First-principles data

* Pt-In-Sn compound Pt₃InSn (R3̄m), (011̄8) face: r2SCAN surface formation energy 1.17 J m-2
* NiTi₂Te₄ (nickel titanium telluride) (C2/m), (103) face: r2SCAN surface formation energy 0.29 J m-2
* PbZn₈Sn₃O₁₆ (lead zinc tin oxide) (P2), (101) face: r2SCAN (remark: may be polar) surface formation energy 1.24 J m-2
* Co-Ni compound Co₃Ni₅ (P2/m), (001) face: r2SCAN surface formation energy 2.60 J m-2
* ZrTe (I41md), (102) surface: r2SCAN surface formation energy 1.18 J m-2
* Sc₃P (scandium phosphide) (Pnma), (111) face: r2SCAN surface formation energy 1.46 J m-2
* cementite-type PPd₃(110) surface: r2SCAN surface formation energy 1.27 J m-2
* Ca₃Hf₃MgO₁₂Zr(100) surface (P4₁): r2SCAN surface formation energy 1.30 J m-2
* CCo₂Cr₂Se₂Si₆Th₄(001) surface (I4/mmm): r2SCAN surface formation energy 0.38 J m-2
* Zr₂W₃Si (zirconium tungsten silicide) (P4₃32), (100) face: r2SCAN surface formation energy 2.67 J m-2
* Pt-In-Sn compound Pt₂InSn (P6̄m2), (202̄1) face: r2SCAN surface formation energy 1.20 J m-2
* MgIn2SnN4 (Pmn21), (010) surface: r2SCAN surface formation energy 1.50 J m-2
* WB (Fm-3m), (100) surface: r2SCAN surface formation energy 1.13 J m-2
* Ti₃P (titanium phosphide) (P4₂/n), (310) face: r2SCAN surface formation energy 2.15 J m-2
* GeO₄Pb(101) surface (Pbcn): r2SCAN surface formation energy 1.11 J m-2
* T2-B₂SiTa₅(310) surface: r2SCAN surface formation energy 3.29 J m-2